Formula  Symmetry  Case  Functional  Remark  Result
free-standing (111) slab of polar orthorhombic (Pca21) ZrO2 with 5 cation layers  -  P ∥ c, 1 HF(ads) per face, 46 Å² cell  r2SCAN+rVV10  not checked against measurements; includes the effect of the field from its faces' net charge; it may have no barrier to the lower form; only metastable  relative energy (vs. this slab's lowest-energy structure found) 16 meV per cation
ZB gallium arsenide  -  nearest-neighbor Ga(As)–Te(As) pair, charge -1, atom: Ga with 4 Ga at 2.35 to 2.36 Å, part of the defect  PBEsol ΔSCF on r2SCAN geometries  such values missed their lab check, which had only other elements; one k-point can split like atoms by about 0.3 eV  Ga 2p core-level shift relative to the perfect crystal -1.74 eV
Al  Fm-3m  randomly placed Mo atoms on Al sites, 2.9 per 100 lattice sites, atoms at rest, averaged over directions  PBEsol + Kubo-Greenwood  -  residual (zero-temperature) resistivity 20.7 μΩ cm; specific residual resistivity of the defects ρ_0/c 7.2 μΩ cm per % of sites
V_O with added H near the a-HfO2/a-Al2O3 interface  -  a-HfO2 side of interface 1, d = 0.9 Å  HISS  one site in one model; the defect moves or rebonds away from this site; a lower structure may be missing; the passivant doesn't stay bonded at the defect; includes a wider rearrangement of the stack; not checked against measurements  energy change on passivation, atoms exchanged with H2 molecules, Fermi level at midgap of amorphous HfO2 (negative if exothermic) -0.45 eV
zirconium nitride  Fm-3m  under [210] uniaxial tensile stress  DFT (r2SCAN)  -  lateral strain in the [001] direction at 15% elongation -2.2 %; lateral strain in the [001] direction at 17.5% elongation -2.5 %; lateral strain in the [001] direction at 20% elongation -2.8 %
wurtzite gallium nitride  -  Mo(i), charge +3, spin 3/2, about Cs symmetry, nucleus: Ga with 4 N at 1.94 to 1.96 Å, 3.89 Å from the atom with the most spin  r2SCAN on HSE06 geometries  -  e²qQ/h for ⁶⁹Ga 10.4 MHz; integrated spin magnetization in the atom's Voronoi volume 0.013 electrons
zirconium  P63/mmc  Be solute  PBEsol on r2SCAN geometries  the same calculation in r2SCAN missed its lab check  equilibrium activation energy for diffusion by the interstitial mechanism, relative to its most stable site 1.31 eV
lanthanum–rhenium neutral-atom pair in isolation  -  lowest-lying state found, classical elastic scattering, repulsive part of the interaction, Re initially at rest, vs. La lab kinetic energy  scalar-relativistic r2SCAN  not checked against measurements  nuclear stopping cross section at 175 eV 459 eV Å²; nuclear stopping cross section at 524 eV 944 eV Å²; nuclear stopping cross section at 1746 eV 1870 eV Å²; nuclear stopping cross section at 5238 eV 3180 eV Å²
rhombohedral Bi2Te3  R-3m  Zr on Bi's site  r2SCAN+rVV10  -  nearest-neighbour Zr–Te distance, charge state +1 2.93 Å; off-centre displacement of the Zr atom at charge +1 0.19 Å
reaction Co(acac)2* → Co(acac)* + acac* on Co/Si-terminated CoSi(100) precovered with 3.8 I per nm²  -  1.56 nm² cell, acac: acetylacetonate  harmonic transition-state theory on r2SCAN+rVV10//rev-vdW-DF2  the same calculation in rev-vdW-DF2 missed its lab check on clean surfaces' barriers; the energy of spin polarization is rev-vdW-DF2's; a pose with a barely broken bond is lower; an adsorbed state may be short-lived; the surface itself rearranges; the search may have missed a lower arrangement of the layer; a lower path may have been missed; only an estimate, as no saddle converged; the slab's lower magnetic state isn't used; may be too fast, as any rise to the separated fragments isn't counted; may be off by tenths of an eV, from the treatment of spin; may be bound too weakly, as this method favours another spin  decadic logarithm of the forward rate coefficient in s⁻¹ at 200 °C 5.4; decadic logarithm of the forward rate coefficient in s⁻¹ at 300 °C 6.7; decadic logarithm of the forward rate coefficient in s⁻¹ at 400 °C 7.6
gas-phase dissociative electron attachment e⁻ + Mn(EtCp)(OH) → Mn(EtCp) + OH⁻  -  -  PBE0-D3(BJ)//ωB97X-D3(BJ)  not checked against measurements  thermodynamic threshold (T = 0 K) 2.48 eV
Si0.5Ge0.5(100)-(2×1), with one H on each dimer atom  -  C atom (in C12H15Ru; bonded to H and 2 C; one of 3 alike) of reacted (benzene)(1,3-cyclohexadiene)ruthenium (turned into C12H15Ru (with H from the slab, on Si)), coverage 0.82 per nm²  PBEsol ΔSCF on r2SCAN+rVV10 geometries  not checked against measurements; one random arrangement of the alloy; other products may be lower; less sure, as electrons probably drifted into a level that the hole pulls down  core-level C 1s binding-energy shift (relative to C bonded to H, 2 C and Ru in gaseous Ru(C6H6)(chd), a mean over 6 such atoms) -0.97 eV